Formula & Case & Theory & Remark & Shortest O-Hf bond length between adsorbate and surface [angstrom] \\
\hline
W(CO)6 adsorbed on aminated monoclinic HfO2(001), with 3.8 bridging NH2 and 3.8 bridging OH per nm² & coverage 0.95 per nm², intact & r²SCAN+rVV10 & the surface is metastable, as it has a lower form; at best metastable, as a reacted form is lower in r2SCAN+rVV10 & 3.04 \\